According to HSE06, Be$_3$MoN$_4$ [P-43m] has a formation energy from the elements of -0.77 eV/atom.
According to r2SCAN, MgZnB$_{24}$C$_4$ [Imm2] has a formation energy from the elements of -0.11 eV/atom.
According to r2SCAN+rVV10, DyHS [P6$_3$/mmc] has a formation energy from the elements of -1.83 eV/atom.
At the r2SCAN+rVV10 level, Zn3GeP2Se2 [Pm] shows a formation energy from the elements of -0.48 eV/atom.